First-principles data

r²SCAN+rVV10 predicts that the lithium silver mercury iodide LiAgHgI₄ (I-4) has a shear modulus G of 5.6 GPa, a Young's modulus (Y) of 15.1 GPa, a Poisson ratio (ν) of 0.35, a density of 5.44 g/cm3, a bulk modulus of 16.9 GPa and a universal elastic anisotropy index of 1.7.
r²SCAN+rVV10 shifted to the HSE06 gap predicts that HNO₃ (P2₁/c) has an energy at which direct absorption first reaches 1 per micrometre of 6.14 eV, a theoretical optical absorption onset relative to Eg of 0.19 eV, an energy at which direct absorption first reaches 10 per micrometre of 6.50 eV, a 589 nm absorption coefficient due to k-conserving transitions of 0.00 per μm and a theoretical maximum power conversion efficiency of a 0.5 μm thick solar cell from direct absorption of 0.0 %.
r2SCAN predicts that the Mo-Rh-Pd compound MoRhPd₂ (P4mm) has a PDOS(EF) of molybdenum 4d orbitals per eV per atom of Mo of 0.94, a PDOS(EF) of rhodium 4d orbitals per eV per atom of Rh of 0.86 and a PDOS(EF) of palladium 4d orbitals per eV per atom of Pd of 0.53.
r²SCAN+rVV10 gives PSe (C2/m) a m* of holes at 19° from the normal to (001) of 0.47 m_e, a b-axis hole effective mass of 0.79 m_e and a hole effective mass at 19 degrees from the crystallographic a direction of 1.5 m_e.
r²SCAN+rVV10 gives the yttrium indium telluride Y₅InTe₄ (I4/m) an avg. Bader vol. (Y) of 17.4 Å^3, an avg. Bader vol. (In) of 41.6 Å^3 and an avg. Bader vol. (Te) of 40.9 Å^3.
r2SCAN gives the Ti-Mo-Ir compound Ti₄MoIr₅ (P4/mmm) an average Bader charge of Ti of 1.53 e, an average Bader charge of Mo of 0.89 e and an average Bader charge of Ir of -1.40 e.
r²SCAN+rVV10 gives the barium magnesium arsenide BaMg₂As₂ (I4/mmm) a me* (∥ ab) of 0.32 m_e and a me* along c of 0.35 m_e.
r2SCAN gives MnPd2Cu (I4/mmm) (remark: metallic, and in good metals electrons carry most of the heat) a bulk-to-shear modulus ratio of 3.06, a longitudinal acoustic velocity of 4.76 km/s, a S-wave velocity VS of 2.27 km/s, a Debye velocity of 2.55 km/s, a θ_Debye of 315 K and a glass limit of κ_lat of 0.89 W/m·K.
r²SCAN+rVV10 predicts that Ge3AsTe4 (Imm2) has an absorptive part of the interband relative permittivity at 3 eV of 11 and an absorptive part of the interband relative permittivity at 5 eV of 1.7.
r²SCAN+rVV10 predicts that WOBr4 (I4) has a mh (∥ ab) of 2.2 m_e and a hole mass parallel to the c-axis of 10 m_e.
r2SCAN predicts that Ca2InGaO5 (Cmc21) has a shear modulus G of 63.5 GPa, a Young's modulus (Y) of 163 GPa, a Poisson ratio (ν) of 0.28, a density of 4.94 g/cm3, a bulk modulus of 123 GPa and a universal elastic anisotropy index of 0.36.
r2SCAN gives the zirconium cobalt nitride Zr₂CoN (Cmcm) a maximum local spin magnetic moment μ_spin within a sphere of 1.11 μ_B.
r2SCAN predicts that the scandium zirconium nitride Sc₈ZrN₆ (R-3) has an electric field gradient Vzz at N of 0.59 ×10²¹ V/m², an electric field gradient asymmetry η at the nitrogen nucleus of 0.38, an abs(CQ) for N of 0.290 MHz and a highest N NQR frequency of 0.245 MHz.
HSE06 gives KTlSb2O4 (C2) a theoretical direct gap Eg^dir of 3.04 eV, a theoretical band-gap energy (incl. SOC) of 2.66 eV and a theoretical SOC-corrected minimum direct gap of 3.00 eV.
r2SCAN gives the Hf-Zr-Cu-Al compound HfZr₂Cu₃Al₃ (Amm2) a nearest-neighbour Cu–Al distance of 2.51 angstrom, a nearest-neighbour Hf–Cu distance of 2.72 angstrom and a nearest-neighbour Zr–Cu distance of 2.74 angstrom.
r²SCAN+U gives Li2MnCl5 (Cm) an average Bader charge of Li of 0.91 e, an average Bader charge of Mn of 1.58 e and an average Bader charge of Cl of -0.68 e.